Computed values

DFT-r2SCAN gives P at the Rh Σ3 (112)[1-10] symmetric tilt GB (fcc) (Γ = 1/0.71 atoms/nm²) (remark: not checked against measurements) a free-surface segregation energy, ΔE_seg^FS, relative to substitutional solute in bulk Rh, for the lowest-energy site on either fracture surface (negative = segregation favored) of -2.51 eV.